Calculated properties

formula & space group & functional & bulk modulus B_0 [GPa] \\
\hline
ZnPt5Sc4 & P4/mmm & r2SCAN & 156 \\
CuPt2Co & P4/mmm & r2SCAN & 223 \\
L12 Pd3Cr & Pm-3m & r2SCAN & 169 \\
BaAgSe2O6 & C2/c & r2SCAN & 38 \\
BaC2O4·H2O & C2/m & r2SCAN & 45 \\
lacunar spinel GaV4Se8 & F-43m & r2SCAN & 68 \\
CoLi6Cl8 Suzuki phase & - & r²SCAN+U & 31 \\
Al2Ba2Sb3 & C2/m & r²SCAN+rVV10 & 36 \\
Nb2Rh2In & P4/mbm & r2SCAN & 193 \\
Ru3WV2 & P4/mmm & r2SCAN & 287 \\
SnPd3Sc2 & P-3m1 & r2SCAN & 130 \\
Mn12Tm & I-4m2 & r2SCAN & 68 \\